wurtzite ZnO(10-10) fluorinated to 11.9 F/nm², surface Zn atom (bonded to 2 O and F, and to 2 Cl of the adsorbate; 1.5 Å below the adsorbate-free surface's top heavy atom) beside reacted ZrCl4 (split into Cl3F2Zr (with F2 from the slab, on O and Zn) and Cl (on Zn)), coverage 0.75 per nm² / PBEsol ΔSCF on r²SCAN+rVV10 geometries (remark: its lab check passed, but had no case like this; the surface is metastable, as it has a lower form; its calibration, in a metal, may not carry over; other products may be lower) / Zn 2p3/2 core-level binding energy (CLBE, from the surface's pre-adsorption vacuum level, aligned to one measured peak) 1028.58 eV